First-principles data

Ge2Pt (010) (Pnnm, #58), 15.5 Å film by revPBE -> electron work function 4.3 eV
ordered Hf0.5Ti0.5Si2 (010) (Amm2, #38), 5.4 Å film by DFT-PBEsol -> electron work function 4.6 eV
Zr3SnS8 (P-3m1), sheet, 3 layers by WC (remark: doubtful) -> electron work function 6.5 eV
N3NbTiZr (010) (Imm2, #44), 6.6 Å film by DFT (r2SCAN) -> electron work function 2.5 eV